Calculated properties

DFT (PBE) run on monoclinic ordered Cs0.8Rb0.2F (space group C2/m) finished: electron effective mass = 0.43 electron masses
DFT-LDA run on orthorhombic tin diselenide (space group Fdd2) finished: electron effective mass = 0.14 electron masses; vs lab value: SnSe2 (trigonal, P-3m1): electron mass = 0.4 m_e
PBE+D3(BJ) run on 1T-hafnium diselenide (space group P-3m1), sheet, layer count 1 finished: electron effective mass = 0.31 electron masses
DFT (PBE) run on monoclinic ordered In0.25Ga0.75Se0.5S0.5 (space group Pm) finished: electron effective mass = 0.14 electron masses
r2SCAN+D3(BJ) run on HfSSe (space group P21/m) finished: electron effective mass = 0.75 electron masses
DFT (PBE) run on monoclinic Na3I2Cl (space group C2/c) finished: electron effective mass = 0.31 electron masses
r2SCAN+rVV10 run on rhombohedral BiSnSbTe4 (space group R3m) finished: electron effective mass = 0.15 electron masses
DFT (PBE) run on monoclinic magnesium titanate (space group C2/m) (remark: doubtful) finished: electron effective mass = 1.61 electron masses